First-principles data

ferroelectric SrBi$_{2}$Ta$_{2}$O$_{9}$, Ir at the Bi position by r2SCAN -> distance between Ir and its nearest neighbor O in the +6 charge state 1.72 Å, off-center displacement of Ir (charge state +6) 1.28 Å, distance between Ir and its nearest neighbor O in the +2 charge state 1.89 Å, off-center displacement of Ir (charge state +2) 0.48 Å, distance between Ir and its nearest neighbor O in the +1 charge state 1.94 Å, off-center displacement of Ir (charge state +1) 0.46 Å
α-quartz germanium(IV) oxide, substitutional Ir impurity at the Ge site (IrGe) by DD-RSH-CAM (remark: this charge state isn't settled) -> distance between Ir and its nearest neighbor O in the +3 charge state 1.62 Å, off-center displacement of Ir (charge state +3) 0.20 Å, distance between Ir and its nearest neighbor O in the +2 charge state 1.66 Å, off-center displacement of Ir (charge state +2) 0.28 Å, distance between Ir and its nearest neighbor O in the +1 charge state 1.76 Å, off-center displacement of Ir (charge state +1) 0.29 Å